Simulation summary

DFT-PBE gives HfTiCN (space group P4/mmm, #123) a lowest zone-centre optic mode frequency (negative when imaginary) of 214.0 cm^-1.

MEAM (force field) gives L12 Cu3Pd (space group Pm-3m, #221) (+1% biaxial strain in the (111) plane) a lowest zone-centre optic mode frequency (negative when imaginary) of 119.9 cm^-1.

PET-OMat-S (machine-learned potential) predicts that ZnHF (space group F-43m) has a lowest zone-centre optic mode frequency (negative when imaginary) of 132.9 cm^-1.

PET-MAD-S 1.6 (machine-learned potential) predicts that WC-type NbN (+3% uniaxial strain along [1-100], other dimensions held) has a lowest zone-centre optic mode frequency (negative when imaginary) of 484.1 cm^-1.